Relaxed structures from a DFT study of Pt on Sc's site in ScAl7N8 (Cm)

They can include metastable forms and reference structures, such as a clean host or a free molecule. Learned potentials proposed many of the starting structures, and made any amorphous part.

A periodic cell (Al28N32PtSc3, charge -2, net moment 1 μB), relaxed in HSE06 with forces of up to 0.18 eV/Å left:
64
Lattice="-5.0116 6.3218 5.4805 5.0116 6.3218 -5.4805 -5.0257 6.3218 -5.484" pbc="T T T"
Al -0.001 11.064 -8.276
Al -2.51 9.493 -7.35
N -0.631 9.485 -7.42
Al -2.448 12.644 -7.309
N -0.534 12.64 -7.284
Al -2.527 15.801 -7.337
Pt -4.593 6.561 -5.626
Al -0.133 6.307 -5.468
N 1.835 6.312 -5.473
Al -4.979 9.372 -5.485
N -3.001 9.52 -5.478
Sc -0.045 9.504 -5.481
N 2.009 9.481 -5.499
N -2.965 12.649 -5.48
N -3.035 15.782 -5.474
Al -5.008 15.87 -5.457
Al -2.488 7.892 -4.563
Al 2.483 7.868 -4.575
N -0.581 7.852 -4.48
N -5.724 7.987 -4.505
N -5.603 10.937 -4.541
Al -2.464 11.095 -4.526
N -0.583 11.17 -4.464
Al -2.462 14.203 -4.524
N -5.594 14.306 -4.544
N -5.648 17.27 -4.486
Al -5.024 7.879 -2.799
Al -5.01 11.018 -2.771
Al -5.008 14.255 -2.768
N -3.091 4.719 -2.728
Al 0.032 4.75 -2.736
N 1.932 4.769 -2.723
N -3.1 7.917 -2.741
Al 0.018 7.892 -2.732
N 1.916 7.881 -2.717
N -3.109 11.044 -2.737
Al 0.002 11.123 -2.665
N -3.11 14.251 -2.734
N -5.656 9.46 -1.952
Al -2.527 6.318 -1.868
N -0.64 6.321 -1.943
N -5.536 12.636 -1.911
Al -7.466 12.655 -1.87
N -0.737 12.657 -1.93
Al -2.455 3.157 -1.826
N -0.541 3.176 -1.829
Al -2.45 9.487 -1.846
N -0.535 9.482 -1.829
Al -2.571 12.649 -1.8
Al -4.984 6.327 0.048
N -3.025 6.318 0
Sc -0.01 6.3 -0.013
Sc -5.014 9.456 -0.015
N -2.961 9.484 -0.034
N -7.572 12.581 -0.006
Al -2.464 4.701 0.925
Al -2.449 7.935 0.91
Al -2.446 11.091 0.905
N -5.587 7.815 1.011
Al -7.472 11.025 0.955
N -5.576 11.083 1.004
N -3.086 4.75 2.733
N -3.054 7.912 2.703
Al -4.979 7.857 2.835

A periodic cell (Al28N32PtSc3, charge -3), relaxed in HSE06:
64
Lattice="-5.0116 6.3218 5.4805 5.0116 6.3218 -5.4805 -5.0257 6.3218 -5.484" pbc="T T T"
Al 0.001 11.069 -8.259
N -0.637 9.495 -7.404
Al -2.512 9.49 -7.343
Al -2.436 12.643 -7.301
N -0.527 12.643 -7.274
Al -0.172 6.321 -5.453
N 1.823 6.321 -5.464
Al -4.991 9.37 -5.47
N -3.021 9.495 -5.472
Sc -0.004 9.498 -5.476
N 2.049 9.462 -5.513
N -2.949 12.643 -5.473
N -3.022 15.792 -5.471
Al -4.992 15.914 -5.469
N -2.564 6.32 -5.39
Al 2.562 7.86 -4.571
N -5.589 10.956 -4.556
N -5.588 14.329 -4.556
Al -2.474 7.91 -4.521
N -0.569 7.873 -4.458
N -5.656 8.004 -4.46
Al -2.456 11.08 -4.518
N -0.569 11.148 -4.47
Al -2.456 14.206 -4.518
N -5.654 17.283 -4.462
Al -5.011 7.896 -2.778
Al -5.049 11.026 -2.768
Al -5.049 14.26 -2.768
N -3.091 4.722 -2.716
Al 0.036 4.746 -2.723
N 1.934 4.772 -2.712
N -3.091 7.921 -2.716
Al 0.036 7.897 -2.723
N 1.934 7.871 -2.712
N -3.153 11.022 -2.747
N -3.153 14.264 -2.747
Al 0.05 11.142 -2.619
N -0.885 12.643 -2.08
Al -2.519 6.322 -1.86
N -0.632 6.322 -1.937
Al -7.523 9.475 -1.862
N -5.648 9.47 -1.923
N -5.574 12.643 -1.894
Al -2.451 3.144 -1.839
N -0.537 3.167 -1.828
Al -2.45 9.499 -1.839
N -0.537 9.476 -1.828
Al -7.573 12.643 -1.817
Al -2.661 12.643 -1.818
N -3.021 6.321 -0.001
Sc 0.007 6.321 -0.009
Sc -5.014 9.466 0.005
N -2.961 9.502 -0.032
Al -4.984 6.322 0.059
Al -2.44 4.694 0.899
Al -2.44 7.948 0.898
Al -2.447 11.105 0.909
N -5.58 7.817 1.01
Al -7.485 11.054 0.96
N -5.58 11.092 1.023
N -3.031 4.704 2.674
N -3.029 7.939 2.673
Al -4.96 7.823 2.863
Pt -4.597 6.328 5.012

A periodic cell (Al28N32PtSc3, charge +3), relaxed in DD-RSH-CAM with forces of up to 0.14 eV/Å left:
64
Lattice="-5.0116 6.3218 5.4805 5.0116 6.3218 -5.4805 -5.0257 6.3218 -5.484" pbc="T T T"
Al 0.059 11.08 -8.142
N -0.638 9.522 -7.45
Al -2.516 9.503 -7.343
Al -2.466 12.644 -7.302
N -0.536 12.644 -7.284
Al -2.516 15.785 -7.343
N -3.151 6.322 -5.47
Al -0.019 6.322 -5.465
N 1.966 6.322 -5.464
Pt 4.911 6.322 -5.482
Al -4.938 9.539 -5.521
N -3.026 9.496 -5.474
Sc -0.051 9.496 -5.489
N 2.032 9.463 -5.473
N -2.983 12.644 -5.485
Al -4.939 15.748 -5.521
N -3.026 15.793 -5.474
N -5.581 7.909 -4.553
N -5.581 17.379 -4.554
N -0.638 7.806 -4.518
Al -2.5 7.947 -4.502
Al 2.452 7.909 -4.542
N -5.611 10.927 -4.504
Al -2.482 11.104 -4.525
N -0.596 11.166 -4.451
Al -2.482 14.185 -4.525
N -5.611 14.361 -4.504
N -3.083 4.726 -2.714
Al 0.005 4.783 -2.746
N 1.925 4.761 -2.743
Al -4.952 7.887 -2.661
N -3.083 7.918 -2.714
Al 0.005 7.862 -2.746
N 1.925 7.883 -2.743
Al -5.006 11.024 -2.744
Al 0.069 10.999 -2.744
N -3.09 11.06 -2.713
N -3.09 14.229 -2.713
Al -5.007 14.264 -2.744
N -5.65 9.445 -1.969
N -0.623 6.322 -1.921
Al -7.486 12.644 -1.899
Al -2.45 3.15 -1.812
N -0.53 3.172 -1.826
Al -2.497 6.322 -1.83
Al -2.45 9.494 -1.812
N -0.53 9.473 -1.827
N -5.586 12.644 -1.827
Al -2.62 12.644 -1.831
N -0.603 12.644 -1.826
N -3.02 6.322 0.024
Sc -0.026 6.322 0.016
Sc -5.063 9.471 -0.009
N -2.98 9.503 0.008
Al -4.973 6.323 0.064
Al -2.469 4.711 0.933
Al -2.47 7.933 0.933
Al -2.56 11.057 0.939
N -5.608 7.8 1.03
Al -7.512 11.019 0.978
N -5.649 11.16 0.963
Al -4.943 7.968 2.737
N -3.073 4.744 2.757
N -3.073 7.9 2.757

A periodic cell (Al28N32PtSc3, charge +2, net moment 1 μB), relaxed in DD-RSH-CAM:
64
Lattice="-5.0116 6.3218 5.4805 5.0116 6.3218 -5.4805 -5.0257 6.3218 -5.484" pbc="T T T"
Al 0.062 11.08 -8.15
N -0.626 9.511 -7.437
Al -2.508 9.495 -7.336
Al -2.451 12.643 -7.297
N -0.527 12.643 -7.274
Al 0.014 6.322 -5.463
N 2.018 6.322 -5.474
Al -4.947 9.494 -5.496
N -3.025 9.482 -5.472
Sc -0.022 9.478 -5.49
N 2.061 9.457 -5.472
Sc -5.034 12.643 -5.466
N -2.967 12.643 -5.478
Al -4.947 15.793 -5.496
N -3.025 15.805 -5.472
N -0.624 7.798 -4.512
N -5.565 7.907 -4.482
Al -2.499 7.921 -4.51
Al 2.51 7.906 -4.526
N -5.595 10.927 -4.506
Al -2.466 11.087 -4.536
N -0.579 11.148 -4.482
Al -2.466 14.2 -4.536
N -5.595 14.36 -4.506
N -5.564 17.38 -4.482
Al 0.072 11.025 -2.758
N -3.067 4.727 -2.708
Al 0.017 4.775 -2.741
N 1.934 4.76 -2.733
Al -4.949 7.885 -2.67
N -3.067 7.916 -2.708
Al 0.017 7.868 -2.741
N 1.934 7.882 -2.733
Al -4.994 11.024 -2.743
N -3.08 11.056 -2.724
N -3.08 14.231 -2.724
Al -4.994 14.262 -2.744
N -5.639 9.454 -1.956
N -0.593 12.643 -1.962
N -0.61 6.322 -1.917
Al -7.52 9.47 -1.856
Al -7.481 12.643 -1.883
Al -2.556 12.643 -1.861
Al -2.433 3.148 -1.816
N -0.516 3.159 -1.826
Al -2.487 6.321 -1.828
Al -2.434 9.495 -1.816
N -0.517 9.484 -1.826
N -5.568 12.643 -1.824
Pt -0.098 12.643 -0.052
N -3.008 6.321 0.026
Sc -5.034 9.487 -0.01
N -2.951 9.508 0.009
N -8.135 12.643 -0.007
Al -4.967 6.322 0.053
Al -2.452 4.71 0.933
Al -2.452 7.932 0.933
N -5.591 7.816 0.998
Al -7.51 11.044 0.971
Al -2.502 11.058 0.954
N -5.636 11.167 0.968
N -3.058 4.743 2.748
Al -4.939 7.939 2.722
N -3.058 7.9 2.748

A periodic cell (Al28N32PtSc3, charge +1, net moment 2 μB), relaxed in DD-RSH-CAM with forces of up to 0.19 eV/Å left:
64
Lattice="-5.0116 6.3218 5.4805 5.0116 6.3218 -5.4805 -5.0257 6.3218 -5.484" pbc="T T T"
Al 0.045 11.059 -8.187
N -0.628 9.496 -7.422
Al -2.509 9.493 -7.332
Al -2.446 12.643 -7.307
N -0.528 12.643 -7.297
N -3.079 6.322 -5.481
Al 0.038 6.322 -5.457
N 2.044 6.321 -5.468
Al -4.966 9.5 -5.48
N -3.03 9.491 -5.474
Sc -0.023 9.478 -5.483
N 2.053 9.473 -5.479
N -2.96 12.643 -5.484
Al -4.965 15.786 -5.479
N -3.029 15.796 -5.474
N -0.621 7.794 -4.512
Al -2.503 7.916 -4.521
Al 2.547 7.929 -4.53
N -5.575 8.017 -4.482
N -5.602 10.963 -4.501
Al -2.465 11.086 -4.536
N -0.582 11.149 -4.485
Al -2.465 14.201 -4.536
N -5.602 14.323 -4.501
N -5.575 17.269 -4.482
N -3.074 4.728 -2.714
Al 0.017 4.77 -2.745
N 1.934 4.758 -2.736
Al -4.966 7.905 -2.707
N -3.074 7.915 -2.714
Al 0.017 7.872 -2.745
N 1.934 7.885 -2.736
Al -4.996 11.034 -2.74
Al 0.054 11.05 -2.738
N -3.081 11.054 -2.722
N -3.081 14.232 -2.722
Al -4.996 14.253 -2.74
N -0.598 12.643 -1.967
N -0.619 6.321 -1.931
Al -7.52 9.472 -1.852
N -5.638 9.468 -1.942
Al -7.478 12.643 -1.864
Al -2.521 12.643 -1.86
Al -2.436 3.156 -1.82
N -0.519 3.166 -1.828
Al -2.499 6.322 -1.833
Al -2.435 9.487 -1.82
N -0.519 9.477 -1.828
N -5.56 12.643 -1.813
Al -4.981 6.321 0.042
N -3.025 6.322 0.02
Sc -0.002 6.321 0.003
Sc -5.034 9.486 -0.002
N -2.958 9.492 0.002
Pt -0.044 12.643 -0.012
Al -2.459 4.721 0.938
Al -2.459 7.922 0.938
N -5.594 7.815 0.996
Al -7.515 11.049 0.96
Al -2.464 11.036 0.95
N -5.633 11.17 0.969
Al -4.958 7.915 2.742
N -3.064 4.746 2.755
N -3.064 7.897 2.756

A periodic cell (Al28N32PtSc3, net moment 3 μB), relaxed in DD-RSH-CAM with forces of up to 0.14 eV/Å left:
64
Lattice="-5.0116 6.3218 5.4805 5.0116 6.3218 -5.4805 -5.0257 6.3218 -5.484" pbc="T T T"
Al 0.024 11.056 -8.213
N -0.633 9.488 -7.421
Al -2.516 9.485 -7.329
Al -2.444 12.643 -7.307
N -0.527 12.643 -7.297
N -2.851 6.322 -5.48
Al -0.002 6.322 -5.454
N 1.933 6.321 -5.468
Al -4.989 9.476 -5.466
N -3.036 9.48 -5.466
Sc -0.012 9.485 -5.485
N 2.052 9.477 -5.483
N -2.965 12.643 -5.483
Al -4.989 15.81 -5.465
N -3.036 15.807 -5.466
N -0.581 7.823 -4.492
Al -2.459 7.899 -4.53
Al 2.533 7.895 -4.549
N -5.622 8.007 -4.485
N -5.607 10.967 -4.502
Al -2.472 11.082 -4.534
N -0.588 11.15 -4.492
Al -2.472 14.205 -4.534
N -5.607 14.32 -4.502
N -5.622 17.28 -4.485
N -3.081 4.729 -2.727
Al 0.031 4.762 -2.735
N 1.938 4.756 -2.724
Al -4.987 7.909 -2.732
N -3.08 7.914 -2.727
Al 0.031 7.88 -2.735
N 1.939 7.887 -2.724
Al -4.991 11.036 -2.744
N -3.084 11.045 -2.724
Al 0.028 11.073 -2.728
N -3.084 14.241 -2.725
Al -4.991 14.251 -2.743
N -0.652 12.643 -1.962
N -0.623 6.321 -1.933
N -5.644 9.477 -1.94
Al -2.438 3.16 -1.824
N -0.522 3.163 -1.824
Al -2.506 6.322 -1.843
Al -7.526 9.48 -1.849
Al -2.437 9.483 -1.824
N -0.521 9.48 -1.824
Al -7.444 12.643 -1.843
N -5.536 12.643 -1.842
Al -2.539 12.643 -1.826
Al -4.985 6.322 0.039
N -3.027 6.321 0.018
Sc -0.009 6.321 0.001
Sc -5.024 9.479 -0.005
N -2.96 9.488 -0.003
Pt -9.954 12.643 -0.029
Al -2.464 4.716 0.942
Al -2.464 7.927 0.942
Al -2.479 11.07 0.931
N -5.6 7.815 0.989
Al -7.471 11.066 0.951
N -5.593 11.142 0.988
N -3.076 4.757 2.758
Al -4.983 7.892 2.752
N -3.076 7.886 2.758

A periodic cell (Al28N32PtSc3, charge -1, net moment 2 μB), relaxed in DD-RSH-CAM:
64
Lattice="-5.0116 6.3218 5.4805 5.0116 6.3218 -5.4805 -5.0257 6.3218 -5.484" pbc="T T T"
Al 0.008 11.08 -8.237
N -0.636 9.505 -7.412
Al -2.519 9.494 -7.312
Al -2.446 12.655 -7.284
N -0.531 12.656 -7.276
Pt -4.702 6.334 -5.484
N -2.592 6.334 -5.478
N 1.866 6.334 -5.451
Sc -0.01 9.516 -5.473
N 2.046 9.495 -5.472
Sc -5.04 12.655 -5.462
N -2.97 12.657 -5.459
Al -0.087 6.334 -5.439
Al -5.006 9.44 -5.443
N -3.035 9.493 -5.446
N -3.035 15.818 -5.448
Al -5.006 15.872 -5.442
Al -2.435 7.918 -4.515
N -0.554 7.872 -4.455
Al 2.522 7.885 -4.546
N -5.667 7.988 -4.484
N -5.605 10.965 -4.499
Al -2.473 11.094 -4.513
N -0.589 11.172 -4.46
Al -2.471 14.219 -4.513
N -5.603 14.346 -4.498
N -5.667 17.324 -4.483
Al -5.004 7.91 -2.757
N -3.082 4.741 -2.718
Al 0.039 4.765 -2.706
N 1.938 4.77 -2.696
N -3.083 7.927 -2.717
Al 0.039 7.904 -2.706
N 1.937 7.896 -2.695
Al -4.986 11.042 -2.74
N -3.086 11.05 -2.71
Al 0.013 11.118 -2.674
Al -4.985 14.271 -2.738
N -3.086 14.261 -2.711
N -0.627 6.334 -1.915
N -5.647 9.486 -1.932
N -5.519 12.656 -1.874
N -0.695 12.656 -1.906
Al -2.444 3.174 -1.809
N -0.53 3.172 -1.804
Al -2.514 6.334 -1.837
Al -7.53 9.496 -1.833
Al -2.444 9.494 -1.808
N -0.53 9.497 -1.803
Al -7.425 12.657 -1.848
Al -2.546 12.656 -1.782
N -3.027 6.334 0.028
Sc -5.021 9.474 0.007
N -2.965 9.494 0.009
Al -4.988 6.334 0.057
Al -2.489 11.106 0.933
Al -2.462 4.724 0.954
N -5.599 7.818 1.02
Al -2.46 7.942 0.954
Al -7.447 11.072 0.965
N -5.565 11.118 1.025
N -3.076 4.769 2.763
Al -4.998 7.872 2.807
N -3.076 7.901 2.762

A periodic cell (Al28N32PtSc3, charge -2, net moment 1 μB), relaxed in DD-RSH-CAM:
64
Lattice="-5.0116 6.3218 5.4805 5.0116 6.3218 -5.4805 -5.0257 6.3218 -5.484" pbc="T T T"
Al 0 11.055 -8.273
N -0.634 9.477 -7.416
Al -2.511 9.49 -7.346
Al -2.448 12.642 -7.308
N -0.537 12.639 -7.291
Al -2.527 15.802 -7.334
Pt -4.614 6.564 -5.632
Al -0.121 6.31 -5.463
N 1.848 6.312 -5.472
Al -4.991 9.382 -5.483
N -3.011 9.509 -5.474
Sc -0.038 9.501 -5.482
N 2.016 9.48 -5.501
N -2.965 12.648 -5.479
N -3.038 15.789 -5.473
Al -5.014 15.862 -5.452
Al -2.477 7.888 -4.562
Al 2.496 7.87 -4.572
N -0.578 7.85 -4.475
N -5.721 8.011 -4.489
N -5.607 10.942 -4.536
Al -2.467 11.089 -4.533
N -0.588 11.168 -4.474
Al -2.465 14.206 -4.53
N -5.598 14.3 -4.536
N -5.653 17.247 -4.471
Al -5.024 7.888 -2.793
Al -5.004 11.023 -2.773
Al -5.002 14.252 -2.766
N -3.088 4.724 -2.731
Al 0.032 4.753 -2.735
N 1.93 4.765 -2.72
N -3.099 7.915 -2.745
Al 0.02 7.893 -2.73
N 1.917 7.881 -2.714
N -3.103 11.036 -2.739
Al 0.003 11.122 -2.679
N -3.105 14.251 -2.735
N -5.657 9.471 -1.951
N -0.74 12.654 -1.965
Al -2.527 6.321 -1.864
N -0.641 6.323 -1.944
N -5.535 12.636 -1.905
Al -7.458 12.652 -1.865
Al -2.456 3.161 -1.829
N -0.543 3.174 -1.833
Al -2.45 9.481 -1.841
N -0.537 9.485 -1.83
Al -2.565 12.645 -1.805
Al -4.991 6.328 0.043
N -3.031 6.318 0.002
Sc -0.009 6.302 -0.013
Sc -5.016 9.459 -0.014
N -2.964 9.482 -0.03
N -7.575 12.59 -0.008
Al -2.465 4.702 0.923
Al -2.45 7.933 0.913
Al -7.469 11.036 0.95
Al -2.44 11.088 0.908
N -5.592 7.814 1.005
N -5.576 11.09 1.006
N -3.084 4.751 2.733
N -3.056 7.906 2.708
Al -4.982 7.855 2.823

A periodic cell (Al28N32PtSc3, charge -3), relaxed in DD-RSH-CAM:
64
Lattice="-5.0116 6.3218 5.4805 5.0116 6.3218 -5.4805 -5.0257 6.3218 -5.484" pbc="T T T"
Al -0.001 11.064 -8.257
N -0.638 9.489 -7.401
Al -2.512 9.489 -7.343
Al -2.436 12.643 -7.3
N -0.53 12.643 -7.277
N 1.831 6.321 -5.465
Al -4.997 9.378 -5.465
N -3.024 9.493 -5.47
Sc -0.002 9.495 -5.475
N 2.051 9.464 -5.512
N -2.95 12.643 -5.472
N -3.025 15.794 -5.47
Al -4.997 15.907 -5.464
N -2.569 6.321 -5.389
Al -0.169 6.322 -5.449
Al 2.569 7.862 -4.569
N -5.59 10.962 -4.551
N -5.59 14.324 -4.551
Al -2.471 7.906 -4.519
N -0.57 7.87 -4.455
N -5.658 8.021 -4.451
Al -2.456 11.08 -4.519
N -0.571 11.147 -4.479
Al -2.456 14.207 -4.519
N -5.657 17.265 -4.452
Al -5.013 7.901 -2.776
Al -5.045 11.028 -2.766
Al -5.045 14.259 -2.766
N -3.092 4.723 -2.716
Al 0.035 4.748 -2.723
N 1.932 4.772 -2.709
N -3.092 7.921 -2.716
Al 0.035 7.895 -2.723
N 1.931 7.871 -2.709
N -3.15 11.022 -2.746
N -3.15 14.264 -2.746
Al 0.047 11.139 -2.631
N -0.879 12.643 -2.1
Al -2.521 6.322 -1.859
N -0.634 6.322 -1.937
Al -7.523 9.475 -1.862
N -5.649 9.476 -1.919
N -5.574 12.643 -1.891
Al -2.45 3.146 -1.838
N -0.538 3.167 -1.828
Al -2.45 9.497 -1.838
N -0.537 9.477 -1.828
Al -7.57 12.643 -1.817
Al -2.649 12.643 -1.819
N -3.023 6.321 -0.001
Sc 0.008 6.321 -0.01
Sc -5.013 9.47 0.006
N -2.96 9.501 -0.032
Al -4.988 6.322 0.056
Al -2.438 4.694 0.901
Al -2.438 7.949 0.901
Al -2.442 11.103 0.911
N -5.583 7.818 1.002
Al -7.483 11.058 0.961
N -5.583 11.095 1.025
N -3.033 4.702 2.673
N -3.032 7.941 2.672
Al -4.964 7.825 2.851
Pt -4.59 6.326 4.983
